Calculated properties

r2SCAN meta-GGA gives triclinic CuMoC2O4NH5 [P-1] a band gap pressure coefficient of -45.6 meV/GPa, a calculated band-gap deformation potential dE_g/d ln V of 1.06 eV, a calculated slope of the minimum direct gap vs. ln(V/V0) of 0.19 eV, a relative change in magnetic moment per unit volumetric strain, (dM/M)/(dV/V) of -0.01 and a bulk modulus B of 23.3 GPa.
r2SCAN meta-GGA predicts that triclinic Lu3Y13O24 [P1] has a band gap pressure coefficient of 17.1 meV/GPa, a calculated band-gap deformation potential dE_g/d ln V of -2.59 eV, a calculated slope of the minimum direct gap vs. ln(V/V0) of -2.59 eV and a bulk modulus B of 151 GPa.
r2SCAN+rVV10 gives K2LaP2S7 [P21/c] a band gap pressure coefficient of -49.1 meV/GPa, a calculated band-gap deformation potential dE_g/d ln V of 1.08 eV, a calculated slope of the minimum direct gap vs. ln(V/V0) of 1.09 eV and a bulk modulus B of 22.0 GPa.
r2SCAN meta-GGA gives orthorhombic Ba2PdH4 [Pnma] a band gap pressure coefficient of 12.3 meV/GPa, a calculated band-gap deformation potential dE_g/d ln V of -0.50 eV, a calculated slope of the minimum direct gap vs. ln(V/V0) of -0.03 eV and a bulk modulus B of 40.6 GPa.
r2SCAN meta-GGA predicts that rhombohedral Ca3GeN3 [R-3] has a band gap pressure coefficient of -24.2 meV/GPa, a calculated band-gap deformation potential dE_g/d ln V of 1.99 eV, a calculated slope of the minimum direct gap vs. ln(V/V0) of 0.96 eV and a bulk modulus B of 82.1 GPa.
r2SCAN+U gives magnesiochromite (magnesium chromite) a band gap pressure coefficient of 6.9 meV/GPa, a calculated band-gap deformation potential dE_g/d ln V of -1.29 eV, a calculated slope of the minimum direct gap vs. ln(V/V0) of -1.29 eV, a relative change in magnetic moment per unit volumetric strain, (dM/M)/(dV/V) of 0.20 and a bulk modulus B of 187 GPa. Experimentally, MgCr2O4 (Fd-3m) has a bulk modulus of 189 GPa (spinel).
r2SCAN meta-GGA predicts that alpha-manganous sulfide [Fm-3m] has a band gap pressure coefficient of -42.8 meV/GPa, a calculated band-gap deformation potential dE_g/d ln V of 3.59 eV, a calculated slope of the minimum direct gap vs. ln(V/V0) of 3.52 eV, a relative change in magnetic moment per unit volumetric strain, (dM/M)/(dV/V) of 0.22 and a bulk modulus B of 83.8 GPa. As measured, it has a bulk modulus of 72 GPa (alabandite, powder, isothermal, static compression).
r2SCAN+U gives orthorhombic TaMoO4 [Cmmm] a band gap pressure coefficient of -18.0 meV/GPa, a calculated band-gap deformation potential dE_g/d ln V of 4.02 eV, a calculated slope of the minimum direct gap vs. ln(V/V0) of 3.71 eV, a relative change in magnetic moment per unit volumetric strain, (dM/M)/(dV/V) of 0.27 and a bulk modulus B of 223 GPa.
r2SCAN meta-GGA predicts that rhombohedral GaCr3TiSe8 [R3m] has a band gap pressure coefficient of -9.4 meV/GPa, a calculated band-gap deformation potential dE_g/d ln V of 0.53 eV, a calculated slope of the minimum direct gap vs. ln(V/V0) of 0.53 eV, a relative change in magnetic moment per unit volumetric strain, (dM/M)/(dV/V) of 0.35 and a bulk modulus B of 57.1 GPa.
r2SCAN+rVV10 gives monoclinic Ba2MgIn2P4 [C2/m] a band gap pressure coefficient of -8.0 meV/GPa, a calculated band-gap deformation potential dE_g/d ln V of 0.40 eV, a calculated slope of the minimum direct gap vs. ln(V/V0) of 1.59 eV and a bulk modulus B of 50.3 GPa.
r2SCAN+U predicts that Mg3NiO4 [Pm-3m] has a band gap pressure coefficient of 8.8 meV/GPa, a calculated band-gap deformation potential dE_g/d ln V of -1.53 eV, a calculated slope of the minimum direct gap vs. ln(V/V0) of -1.94 eV, a relative change in magnetic moment per unit volumetric strain, (dM/M)/(dV/V) of 0.09 and a bulk modulus B of 174 GPa.
r2SCAN meta-GGA predicts that defect chalcopyrite HgAl2Se4 [I-4] has a band gap pressure coefficient of 63.2 meV/GPa, a calculated band-gap deformation potential dE_g/d ln V of -2.41 eV, a calculated slope of the minimum direct gap vs. ln(V/V0) of -2.41 eV and a bulk modulus B of 38.2 GPa. Experimentally, it has a bulk modulus of 66 GPa (defect chalcopyrite).
r2SCAN+rVV10 gives SrSnS2 [P21/c] a band gap pressure coefficient of -3.4 meV/GPa, a calculated band-gap deformation potential dE_g/d ln V of 0.12 eV, a calculated slope of the minimum direct gap vs. ln(V/V0) of -0.18 eV and a bulk modulus B of 36.8 GPa.
r2SCAN+rVV10 gives triclinic (NO)(IF5)(NO3) [P-1] a band gap pressure coefficient of 64.5 meV/GPa, a calculated band-gap deformation potential dE_g/d ln V of -1.05 eV, a calculated slope of the minimum direct gap vs. ln(V/V0) of -1.19 eV and a bulk modulus B of 16.3 GPa.
r2SCAN meta-GGA predicts that triclinic Sm3Re2O9 [P-1] (remark: 4f levels left out) has a band gap pressure coefficient of -9.8 meV/GPa, a calculated band-gap deformation potential dE_g/d ln V of 1.46 eV, a calculated slope of the minimum direct gap vs. ln(V/V0) of 0.68 eV and a bulk modulus B of 149 GPa.
r2SCAN+U predicts that tetragonal BaSr2CrO5 [I4/mcm] has a band gap pressure coefficient of -12.5 meV/GPa, a calculated band-gap deformation potential dE_g/d ln V of 1.08 eV, a calculated slope of the minimum direct gap vs. ln(V/V0) of 0.63 eV, a relative change in magnetic moment per unit volumetric strain, (dM/M)/(dV/V) of 0.08 and a bulk modulus B of 86.7 GPa.